Computed values

| formula | space group | case | method | remark | E_form [eV] |
|---|---|---|---|---|---|
| GeSc2Se2Te2 | R3m | neutral Te vacancy (next to 3 Ge), 28-atom cell, from the pure elements | rVV10 | - | 1.8 |
| indium monotelluride | I4/mcm | neutral In on the Te site, 32-atom cell, In-rich | DFT (LDA) | doubtful: it includes the strain energy of another functional's geometry | 0.9 |
| ordered Al0.25Ga0.75P | P-43m | neutral P on the Ga site, 32-atom cell, from the pure elements | SCAN | doubtful: it includes the strain energy of another functional's geometry | 3.1 |
| ordered ZnS0.5Se0.5 | R3m | neutral Zn vacancy (next to 3 S and 1 Se), 28-atom cell, from the pure elements | SevenNet-l3i5 (machine-learned potential) | - | 3.3 |
| ordered Ta0.5Nb0.5N | Pm | neutral Ta vacancy (site 3 of 3), 24-atom cell, from the pure elements | revTPSS | doubtful: it includes the strain energy of another functional's geometry | 4.7 |
| W2MoS4Se2 | - | neutral Se-on-W antisite (next to 4 S and 2 Se) in a sheet, 27-atom cell, from the pure elements | DFT-PBE | doubtful: it includes the strain energy of another functional's geometry | 6.5 |
| TaMoS4 | P-6m2 | neutral Ta-on-Mo antisite, 24-atom cell, from the pure elements | PET-OMat-S (machine-learned potential) | doubtful: it includes the strain energy of another functional's geometry | -0.6 |
| Na3As-type sodium antimonide | - | neutral Sb vacancy, 24-atom cell, Na-rich | MACE-MPA-0 (machine-learned potential) | - | 0.5 |
| perovskite potassium magnesium trifluoride | Pm-3m | neutral Mg vacancy, 40-atom cell, from the pure elements | DFT-PBE | doubtful: it includes the strain energy of another functional's geometry | 12.6 |
| Ta2NbSi6 | C222 | neutral Ta on the Si site (next to 3 Nb, 9 Si and 2 Ta), 36-atom cell, from the pure elements | WC | doubtful: it includes the strain energy of another functional's geometry | 2.3 |
| WMoS4 | - | neutral W-on-Mo antisite in a sheet, 36-atom cell, from the pure elements | DFT-PBE | - | 0.2 |
| Ga5AlAs6 | P3m1 | neutral Al on the Ga site (site 3 of 5), 36-atom cell, from the pure elements | revPBE+D3 | doubtful: it includes the strain energy of another functional's geometry | -0.3 |
| ordered Ge0.25Si0.75 | P2_1/m | neutral H interstitial, 32-atom cell, Ge-rich | MACE-MPA-0 (machine-learned potential) | - | 1.0 |
| rock-salt rubidium chloride | Fm-3m | neutral Rb self-interstitial, 32-atom cell, Rb-rich | AM05 | doubtful: it includes the strain energy of another functional's geometry | 2.9 |
| C15 Laves phase BaPd2 | Fd-3m | neutral N interstitial, 24-atom cell, Pd-rich | revTPSS | doubtful: it includes the strain energy of another functional's geometry | 1.3 |
| antifluorite sodium telluride | - | neutral Na vacancy, 24-atom cell, Te-rich | DFT-r2SCAN | doubtful: it includes the strain energy of another functional's geometry | 1.3 |
| WMoAl10 | P312 | neutral Al vacancy (site 4 of 5), 36-atom cell, from the pure elements | DFT-PBEsol | - | 2.0 |
| Mg4GeSiO8 | P3m1 | neutral O vacancy (site 4 of 4), 28-atom cell, from the pure elements | DFT-r2SCAN | - | 4.6 |
| ScGe2SbTe5 | P3m1 | neutral Sb-on-Ge antisite (site 1 of 2), 36-atom cell, from the pure elements | PET-OMAD-S (machine-learned potential) | doubtful: it includes the strain energy of another functional's geometry | 0.2 |
| ordered NbSe1.75Te0.25 | P3m1 | neutral Te on the Se site (site 2 of 7), 36-atom cell, from the pure elements | PBE+D3(BJ) | - | 0.6 |
| WSSe | - | neutral S vacancy in a sheet, 36-atom cell, from the pure elements | DFT-PBE | doubtful: it includes the strain energy of another functional's geometry | 2.9 |
| MgGaAlO4 | Imma | neutral O vacancy (next to 2 Al, 1 Ga and 1 Mg), 28-atom cell, from the pure elements | PBE+D3(BJ) | doubtful: it includes the strain energy of another functional's geometry | 6.1 |
| Ga2AlAsSb2 | Imm2 | neutral As on the Sb site (next to 4 Ga), 30-atom cell, from the pure elements | PET-OMAD-S (machine-learned potential) | - | -0.3 |
| Sn2PbSeTe2 | P3m1 | neutral Pb on the Sn site (next to 6 Te), 24-atom cell, from the pure elements | DFT-PBE | doubtful: it includes the strain energy of another functional's geometry | -0.1 |
| ordered Ge0.375Si0.625 | Cm | neutral Ge vacancy (site 3 of 3), 32-atom cell, Ge-rich | DFT-PBE | - | 3.4 |
| cesium hexaiodoplatinate | Fm-3m | neutral Pt vacancy, 36-atom cell, from the pure elements | SevenNet-l3i5+D3(BJ) (machine-learned potential) | - | 2.0 |
| MoAl12 | Im-3 | neutral Mo on the Al site, 26-atom cell, Al-rich | PET-OMAD-S (machine-learned potential) | - | 1.7 |
| ordered Hf0.25Ti0.75O2 | C2/m | neutral Hf on the Ti site (site 1 of 2), 36-atom cell, from the pure elements | DFT-PBEsol | doubtful | -1.4 |
| WMoSe3Te | P3m1 | neutral Te vacancy, 24-atom cell, from the pure elements | rev-vdW-DF2 | - | 2.0 |
| InGaAl2O6 | Cm | neutral O vacancy (site 3 of 6), 30-atom cell, from the pure elements | DFT-PBEsol | doubtful: it includes the strain energy of another functional's geometry | 4.0 |
| indium(III) phosphide | I-4m2 | neutral P self-interstitial, under -1.5% of biaxial strain in the (001) plane, 32-atom cell, P-rich | PET-MAD-S 1.6 (machine-learned potential) | - | 2.9 |
| CrTiZrN3 | P3m1 | neutral Ti on the Zr site, 24-atom cell, from the pure elements | PET-OMat-S (machine-learned potential) | - | 0.0 |